First-principles data

We ran r2SCAN on YMn2Ge2 [I4/mmm] (remark: metallic, and in good metals electrons carry most of the heat) and found that its bulk-to-shear modulus ratio is 1.65, its P-wave velocity V_P is 4.93 km s⁻¹, its transverse sound velocity is 2.85 km s⁻¹, its mean sound velocity v_m is 3.17 km s⁻¹, its T_Debye is 359 K and its minimum lattice thermal conductivity is 0.86 W/mK. We ran r2SCAN+rVV10 on Rb2AgNbSe4 [Fddd] and found that its m_h* (∥ a) is 0.76 m_0, its effective hole mass parallel to b is 1.8 m_0 and its hole effective mass along [001] is 4.0 m_0. We ran r2SCAN on Li2SrAsH [Cmcm] and found that its first-neighbor distance r(Li–H) is 1.90 Å, its first-neighbor distance r(Li–As) is 2.58 Å and its first-neighbor distance r(Sr–H) is 2.89 Å. We ran r2SCAN on Hf2Ta4C3P3 [C2/c] and found that its B_0 is 232 GPa. We ran r2SCAN on NiRhIr6 [P4/mmm] and found that its shear elastic modulus is 193 GPa, its Young modulus is 486 GPa, its ν is 0.26, its theoretical density is 19.8 g/cm3, its bulk modulus (K) is 337 GPa and its A^U is 0.22. We ran r2SCAN on NaCuCdSe2 [P2/c] and found that its conduction-band effective mass 11° off the bc-plane normal is 0.24 m_0, its electron effective mass in a direction tilted 11 degrees from the c axis is 0.31 m_0 and its effective electron mass in the b direction is 0.57 m_0. We ran r2SCAN on NbCr4Sn [F-43m] and found that its lightness in the CIE L*a*b* color space is 83, its a* is -5, its b* is 5 and its chroma in the CIE L*a*b* colour space is 7. When CaZn3F8 [Cm] is calculated with r2SCAN, the EFG tensor eigenvalue V_zz for Ca is 1.65 ×10²¹ V/m², the EFG asymmetry parameter η at the Ca site is 0.32, the magnitude of e²qQ/h at the Ca site is 1.62 MHz and the highest NQR transition frequency for Ca is 0.344 MHz.